CaSn(CO3)2 [No. 1] was studied in DFT-HSE06, where its volume equals 13.0 Å³/atom. Mg8Ru5Os3B32 [No. 25] was studied in r2SCAN+rVV10, where its volume equals 9.4 Å³/atom. Within DFT-HSE06, CdInPS [No. 156] is found to have a volume of 25.6 Å³/atom. RbVTeO6 [No. 46] was studied in r2SCAN+U, where its volume equals 14.0 Å³/atom. TiNbTe3 [No. 8] (no spin) was studied in r2SCAN+D4, where its volume equals 25.6 Å³/atom. Within r2SCAN+rVV10, K6InP2 [I4/mcm] is found to have a volume of 51.9 Å³/atom. Fe3Zn [No. 221] was studied in revTPSS, where its volume equals 11.6 Å³/atom. Within DFT-PBEsol, CrRu3B8 [No. 187] is found to have a volume of 8.5 Å³/atom. Within DFT-r2SCAN, Sc3PS2 [No. 71] is found to have a volume of 18.1 Å³/atom. MgSiSe3 [Cm] was studied in DFT-r2SCAN, where its volume equals 25.6 Å³/atom. CdInGaSnP4 [I-4] was studied in HSE06+D3, where its volume equals 23.2 Å³/atom. ScZr [No. 187] was studied in DFT-r2SCAN, where its volume equals 24.0 Å³/atom. CsSbO3 [R-3] was studied in DFT-r2SCAN, where its volume equals 19.9 Å³/atom. CuBeO2 [No. 131] was studied in r2SCAN+U, where its volume equals 8.7 Å³/atom. Within DFT-HSE06, RbGaSi7Te12 [No. 1] is found to have a volume of 46.0 Å³/atom. Sc7Ti2TaN10 [No. 12] was studied in DFT-r2SCAN, where its volume equals 10.8 Å³/atom.